First-principles data

Q: What does r²SCAN give for Bi$_{2}$AgAu$_{2}$Ni$_{3}$ in Amm2?
A: The formation energy is 0.26 eV/atom.

Task: estimate the rev-vdW-DF2 result for W2Zr2Se3Te5 in P3m1.
Answer: formation energy -0.54 eV/atom

Q: What does r2SCAN+rVV10 give for Pt4P2O9 in Pnma (remark: doubtful: it includes the strain energy of another functional's geometry)?
A: The formation energy is -1.10 eV/atom.

Q: What does vdW-DF-cx give for Pb$_{2}$Ta in Fddd (remark: doubtful: it includes the strain energy of another functional's geometry)?
A: The formation energy is 0.33 eV/atom.

Task: estimate the r²SCAN result for ZrTi2N in Cmmm.
Answer: formation energy -1.13 eV/atom

Q: What does PBEsol give for Cu$_{5}$Li$_{4}$ in I4/mmm?
A: The formation energy is 0.00 eV/atom.

Q: What does optPBE-vdW give for Al$_{2}$Hg$_{2}$FeMn$_{3}$ in Fmmm?
A: The formation energy is 0.17 eV/atom.

Q: What does PBEsol give for HfCsBr$_{3}$ in P6$_{3}$/mmc?
A: The formation energy is -1.44 eV/atom.